Simulation summary

compound & symmetry & case & theory & surface energy [J/m²] \\
\hline
(100) NiAgCu$_{5}$ surface & #107 & 3.9 Å film & SevenNet-0 (machine-learned potential) & 1.49 \\